Computed values

1. initial intermediate in aqueous-phase Si–O bond breaking by H3PO4 in the Si(OSiH3)F2–OSiH3 cluster model of SiO2, 3 further explicit waters, etchant at 1 mol/L, associative path; at this point: adduct: B3LYP-D4/C-PCM d(Si–O) for the bond to the leaving group 1.675 Å
2. clean (-111) face of HfO2 in the monoclinic phase, surface Hf atom (bonded to 6 O and H; 0.9 Å below the adsorbate-free surface's top heavy atom) beside reacted B2H6 (rearranged), at a coverage of 0.76/nm²: r2SCAN ΔSCF on r2SCAN+rVV10 geometries (remark: its lab check passed, but had no case like this; other products may be lower; less sure for a transition metal in a compound) Hf 4f7/2 relative binding energy (substrate line set to zero) 0.07 eV, initial-state contribution to the Hf 4f7/2 core-level shift relative to the substrate peak -0.01 eV, Hf 4f7/2 core-level shift from the substrate line (final-state part only) 0.08 eV
3. nitrogen incorporated in place of oxygen in an amorphous oxide of In, Ga and Zn in the atomic ratio 4:1:1, where the removed O had bonds to Ga (1.98 Å), Zn (2.05 Å) and In (2.11 and 2.21 Å): DFT (r2SCAN) (remark: a learned potential made the glass; not checked against measurements, and a related check on crystals missed; the RPA puts such levels lower in energy; one site in one model; may include the glass's own relaxation; includes a lasting rearrangement of the glass) (+/−) thermodynamic transition level below the conduction band edge 0.44 eV
4. In2O3(111) (bixbyite, Ia-3, fluorinated surface, 3.4 F/nm²), reaction In(HCOO)2* + F* + HCOOH(g) → In(HCOO)3* + HF(g) at a top In atom (originally bonded to 3 O and 3 F), cell area 1.78 nm²: r2SCAN+rVV10 (remark: not checked against measurements; a state may be metastable) energy change on ligand uptake 0.00 eV
5. amorphous In-Ga-Zn oxide (In:Ga:Zn = 2:1:2), O atom (bonded to 1 In, 1 Ga and 2 Zn at 1.90 to 2.11 Å), defect-free, quenched sample 1: DFT (r2SCAN) (remark: such values missed their lab check; a learned potential made the glass) ¹⁷O quadrupolar coupling constant C_Q 1.41 MHz, asymmetry ηQ of the quadrupole coupling tensor 0.53
6. MoO(C2H4)Cl3 adsorbed on Mo(110): RPBE//rev-vdW-DF2 (remark: the same calculation in rev-vdW-DF2 missed its lab check; some starts fell apart, so it may be short-lived) formation energy E_f with respect to solid molybdenum and gaseous CH4, HCl, H2O and H2 -1.75 eV
7. gas-phase reaction ZnMe(NSi2H6) → ZnMe + NSi2H6, NSi2H6: disilylamido: a collision-limit estimate on r2SCAN-D4//PBE0-D3(BJ) (remark: not checked against measurements) upper bound on log10(k∞/s⁻¹) at 200 °C -22.9, upper bound on log10(k∞/s⁻¹) at 300 °C -15.7, upper bound on log10(k∞/s⁻¹) at 400 °C -10.6
8. substrate-free Hf0.5Zr0.5O2 film 6 cation layers thick, cut parallel to the (001) plane of the monoclinic P21/c crystal, alternating Hf and Zr planes, 2 HCl adsorbed per 27 Å² cell on each surface: r2SCAN+rVV10 (remark: not checked against measurements; sensitive to the arrangement of H) ⟨dM–O⟩ for μ_4-O at the lower-E_vac surface 2.23 Å, mean Bader partial charge of O with cation coordination number 4 at the lower-vacuum-level termination -1.36 e, mean bond distance of OH bridging 2 cations on the side with the lower vacuum level 2.06 Å, mean net charge per OH from Bader analysis (bound to 2 cations, lower-vacuum-level face) -0.65 e
9. amorphous Ga-Zn mixed oxide with a molar Ga-to-Zn ratio of 1:2, H that isn't a hydroxyl's at an O vacancy holding one H (charge 0; with one electron trapped on metals): HSE06 on r2SCAN geometries (remark: not checked against measurements; a learned potential made the glass; such forms are almost never the stable ones; some sites may ionize in a larger cell) site-averaged isotropic hyperfine constant of ¹H (10 sites) 17 MHz, lowest isotropic hyperfine constant of ¹H across 10 sites 0.0 MHz, ¹H isotropic hyperfine parameter (upper end of the range over 10 sites) 50 MHz, standard deviation (1σ) of the ¹H isotropic hyperfine coupling constant over 10 sites 18 MHz, isotropic ¹H hyperfine coupling (mean over the 3 sites where it's bonded to 1 Ga and 1 Zn) 16 MHz, isotropic ¹H hyperfine coupling (mean over the 3 sites where it's bonded to 2 Zn) 11 MHz
10. an isolated pair of neutral N and Rh atoms, lowest electronic state found, classical scattering by the repulsive part of the potential, by centre-of-mass energy: scalar-relativistic ωB97M-V (remark: not checked against measurements) transport cross-section σtr at E = 100 eV 2.36 Å², transport cross-section σtr at E = 300 eV 1.49 Å², transport cross-section σtr at E = 1000 eV 0.761 Å², transport cross-section σtr at E = 3000 eV 0.341 Å²
11. gas-phase reaction MoCl5 + Si(OH)(CH3)(OSiH3)2 → Mo(OSi(CH3)(OSiH3)2)Cl4 + HCl, second reactant: a molecular model of a silanol beside a methyl; surface modeled: a low-k organosilicate: PW6B95-D3(BJ)//ωB97X-D3(BJ) (remark: not checked against measurements) enthalpy change of the reaction at 298 K -59.0 kJ mol⁻¹
12. amorphous indium gallium zinc oxide with an atomic ratio of In:Ga:Zn = 5:1:6, Zn atom (neighbours O at 1.90, 1.90, 2.04 and 2.22 Å; nearest metal Zn at 2.88 Å; 2.04 Å from the defect) at an O vacancy (charge +2; the missing O was bonded to 1 In and 3 Zn; nearest metals Zn at 2.0 Å, In at 2.3 Å, Zn at 2.4 Å, Zn at 2.5 Å and In at 3.6 Å): LAK ΔSCF on r2SCAN geometries (remark: not checked against measurements; a learned potential made the glass; without the cell's charged background, about 0.2 eV higher per unit of positive charge) Zn 2p binding energy relative to the average for zinc in the defect-free film 0.69 eV
13. F⁻-induced Ge–H bond scission in the SiGe model cluster GeH(SiH3)(OH)–H in water, 3 extra explicit H2O, [etchant] = 1 M, associative pathway: r2SCAN-D4/SMD//B3LYP-D4 (remark: this method missed its lab check; rough, as its top isn't a saddle; ωB97M-V's barriers for Ge and SiGe are far above those from measured etch rates) largest free energy barrier at 25 °C measured from the reactants or any preceding minimum 136.5 kJ mol⁻¹, common logarithm of the transition-state theory (TST) rate per bond per second in 1 molar etchant at 25 °C -11.1
14. c-CH2CH2CH2CHCH/Rh(211): detailed balance with unit sticking on optB88-vdW//rev-vdW-DF2 (remark: the same calculation in rev-vdW-DF2 missed its lab check on binding energies) log10 of the thermal desorption rate constant k_des in s⁻¹ at 200 °C -2.1, log10 of the thermal desorption rate constant k_des in s⁻¹ at 300 °C 1.3, log10 of the thermal desorption rate constant k_des in s⁻¹ at 400 °C 3.6
15. low-density amorphous structure of InGaZnO4 at 4.75 grams per cubic centimetre, O atom (of a hydroxyl; neighbours Ga at 1.85 Å (which has 4 O), In at 2.22 Å (5 O); H at 0.983 Å; 0.98 Å from the defect) at interstitial H (charge -1; as a hydroxyl; nearest metals Ga at 2.3 Å, In at 2.6 Å, Zn at 3.0 Å, Ga at 3.1 Å and In at 3.1 Å): LAK ΔSCF on r2SCAN geometries (remark: a learned potential made the glass; metals trap two of the electrons, and in HSE06 such forms are almost never as stable as charge +1; without the cell's charged background, about 0.2 eV higher per unit of positive charge) O 1s binding energy relative to the average for oxygen in the defect-free film 1.11 eV
16. fluorine incorporated in place of oxygen in an amorphous oxide of In, Ga and Zn in the atomic ratio 5:1:3, O site with Ga–O = 1.88 Å and In–O = 2.16, 2.18, 2.23 Å before defect formation: HSE06 (relaxed in HSE06) (remark: a learned potential made the glass; not checked against measurements; one site in one model) reaction energy for filling the oxygen vacancy with ½F2 (charge state 0 → +1, Fermi level at the CBM, negative if favorable) -4.61 eV, reaction energy for filling the oxygen vacancy with ½F2 (charge state +2 → +1, Fermi level at the CBM, negative if favorable) -3.85 eV
17. P42/nmc-phase Hf0.5Zr0.5O2 whose cation sites are 3.12% Be and whose O sites are 1.56% vacant, the vacancies compensating the dopant, -2% biaxial strain relative to the polar phase's (001) plane, lowest-energy orientation for this phase, one Zr16Hf15BeO63 SQS cell: DFT (r2SCAN) (remark: not checked against measurements; the tetragonal cell is distorted, and is tetragonal only on average) ε∞ (mean) 4.84
18. LaRh2B2C (I4/mmm), r2SCAN structure: r2SCAN + SOC + Boltzmann transport with a constant mean free path (remark: the same calculation in r2SCAN missed its lab check) apparent Hall density at T = 295 K based on the magnitude of the average RH 2.89 ×10²² cm⁻³, Hall mobility at 295 K normalized to a 1 nm mean free path 1.47 cm²/(V s)
19. monoclinic (P21/c) Hf0.5Zr0.5O2 with Ti on 6.25% of the cation sites, clamped to the polar phase's (001) plane at -2% biaxial strain, in its own lowest orientation, one quasi-random Hf15Zr15Ti2O64 cell: DFT-LDA (remark: not checked against measurements) shortest axis of the pseudocubic unit cell 4.876 Å, intermediate pseudocubic lattice constant 5.082 Å, longest pseudocubic lattice parameter 5.289 Å
20. amorphous indium gallium zinc oxide with an atomic ratio of In:Ga:Zn = 2:2:1, In atom (neighbours O at 2.05, 2.15, 2.26, 2.40 and 2.64 Å; H at 1.72 Å; nearest metal Ga at 3.20 Å; 1.72 Å from the defect) at interstitial H (charge -1; as H on metal; nearest metals In at 1.7 Å, Ga at 2.5 Å, Ga at 2.6 Å, Ga at 3.3 Å and Ga at 3.3 Å): DFT (r2SCAN) (remark: not checked against measurements; a learned potential made the glass; the structure isn't a minimum in HSE06; usually not the lowest form at this charge; without the cell's charged background, about 0.2 eV higher per unit of positive charge; with the core hole its sign may differ) initial-state indium 1s core-electron binding energy minus its mean value in the film without defects 0.06 eV, initial-state indium 1s core-electron binding energy minus that of the same atom without the defect -0.53 eV
21. gaseous Al(GeH3)Cl2⁻, doublet, anion of: dichloro(germyl)aluminium: ωB97X-D3(BJ) internuclear separation R(Al–Ge) 2.490 Å, distance from the aluminum centre to a ligand chlorine atom 2.201 Å, angle Cl-Al-Cl 108 °, angle subtended at Al by Cl and Ge 107 °
22. bare W(110), reaction WF6 → WF5* + F* (dissociative adsorption), 1.13 nm² cell: r2SCAN+rVV10 (remark: not checked against measurements) E_ads before reaction (negative = bound) -2.19 eV, E_rxn (product vs. separated reactants) -3.70 eV, reaction energy at the most stable site found, from separated reactants to product -3.77 eV
23. wurtzite GaN (P63mc), interstitial B, with the pure elements as reservoirs: rev-vdW-DF2 with HSE06 band edges (remark: a lower state may be missing; an unsure finite-size correction; not checked against measurements) energy of defect formation with the Fermi level at the gap centre 3.29 eV, preferred defect charge q with the electron chemical potential at mid-gap 3 e
24. zinc-blende GeSi, Y_Si defect, ordered alloy, total magnetic moment 0 μB for q = +1 and 1 μB for q = 0: DD-r2SCAN + one-dimensional multiphonon theory with HSE06 coupling (remark: a lower electronic state was found; one vibration describes it poorly; the carrier changes its orbital on the way; such values missed their lab check badly, and real capture can be far faster) direct multiphonon hole capture cross-section at 300 K, charge state 0 8.1e-16 cm²
25. substrate-free HfO2 film 6 cation layers thick, cut parallel to the (-111) plane of the monoclinic P21/c crystal, clean surfaces, 1 Mg substituting for Hf and 1 O vacancy per 44 Å² cell, dopants in the subsurface (second) cation layer: r2SCAN+rVV10 (remark: not checked against measurements) average effective coordination number of Mg 5.8, average bond length d_avg at the Mg site 2.086 Å, average atoms-in-molecules (AIM) charge on magnesium 1.70 e, shortest Mg–V_O distance 2.22 Å, average change in host bond vectors far from the dopant sites 0.01 Å
26. amorphous Al2O3 on amorphous InGaZn4O7, Al atom (bonded to 6 O at 1.77 to 2.09 Å; 5.2 Å into the amorphous Al2O3 from the interface) in a stack: PBEsol ΔSCF on HSE06 geometries (remark: atoms' shifts narrowly missed their lab check; one small model of the interface; the frozen core made Al's shifts 12% off in test molecules) core-level shift (CLS) of Al 2p from its mean binding energy at interior sites of the amorphous Al2O3 -0.18 eV, initial-state Al 2p core-level shift with respect to the average line position inside the a-Al2O3 -0.13 eV, electronic relaxation contribution to the Al 2p BE shift from the average over interior aluminum atoms of the amorphous Al2O3 -0.05 eV
27. amorphous indium gallium zinc oxide with an atomic ratio of In:Ga:Zn = 4:2:3, Ga atom (bonded to 5 O; 3.68 Å from the defect) at an O vacancy (charge 0; the missing O was bonded to 2 In and 2 Zn; nearest metals In at 1.7 Å, In at 2.2 Å, Zn at 2.2 Å, Zn at 2.6 Å and In at 3.4 Å): HSE06 on r2SCAN geometries (remark: such values missed their lab check; a learned potential made the glass) ⁷¹Ga C_Q 16.4 MHz
28. gas-phase reaction Ga(NEt2)3 → Ga(NEt2)2 + NEt2: CCSD(T)//PBE0-D3(BJ) (remark: not checked against measurements) ΔH_diss(298 K) of the bond 319.5 kJ mol⁻¹
29. the aqueous cleavage of the Si-O bond of Si(OSiH3)2F-OSiH3 (a cluster model of SiO2) by water (helped by NH3), 3 further explicit waters, etchant at 1 mol/L, an alternative to the lowest path found, associative path: r2SCAN-D4/SMD//B3LYP-D4 (remark: this method missed its lab check) largest free energy barrier at 25 °C measured from the reactants or any preceding minimum 55.0 kJ mol⁻¹
30. the reaction BN* → B* + N* on Ir(111): RPBE//rev-vdW-DF2 (remark: not checked against measurements) ΔE of reaction with adsorbates at infinite separation -0.35 eV
31. 4-formula-unit SrTiO3 perovskite supercell with 1 Sc substituted for Ti and 1 F for O, cell relaxed to zero stress, most favorable configuration found, in space group Pm, pseudocubic coordinate system with a ≤ b ≤ c: DFT-LDA (remark: the same calculation in r2SCAN+rVV10 missed its lab check; functionals disagree on how polar it is; the cell is polar, so this may be a frozen ferroelectric's response; omits the quantum motion that keeps real SrTiO3 non-polar) polar soft-mode frequency ωSM along a 112 cm-1, ω_soft (E ∥ b) 89 cm-1, frequency of the soft mode polarized along c 31 cm-1, relative weight of the soft mode in the phonon part of the permittivity (E ∥ a) 0.50, soft-mode share of the b-axis lattice permittivity 0.22, soft-mode fraction of the ionic dielectric constant along c 0.70
32. AlMe2Cl adsorbed on diamond(111), with one H on each top C atom, coverage 1.14 per nm², intact: RPBE-D3//r2SCAN+rVV10 (remark: not checked against measurements; counts from the monomer, though the vapour can be largely dimers) adsorption energy (negative if bound) -0.43 eV